DFT results

- Pt5Si2 (110) surface (C2/c, No. 15): DFT-r2SCAN surface energy 1.5 J/m²
- Na2O (Fm-3m, No. 225): DFT-r2SCAN shear modulus 35 GPa, Young's modulus 86 GPa
- spinel Y2MgTe4: an optimally tuned hybrid with spin-orbit coupling computed band gap 1.5 eV
- BaP3 (C2/m, No. 12): r2SCAN+rVV10 volume 24 Å³ per atom